Simulation summary

## wurtzite cadmium selenide, As substitutional on Cd
HSE06 results
minimum As–Se interatomic distance in charge state +2: 2.48 Å
As displacement from the ideal lattice site, charge state +2: 0.01 Å
minimum As–Se interatomic distance in charge state +1: 2.57 Å
As displacement from the ideal lattice site, charge state +1: 0.03 Å